DFT results

DFT-r2SCAN gives CuGaSe₂ (P3m1) a mean on-site force constant Φ_ii of Cu of 73 N/m, a mean on-site force constant Φ_ii of Ga of 126 N/m and a mean on-site force constant Φ_ii of Se of 130 N/m.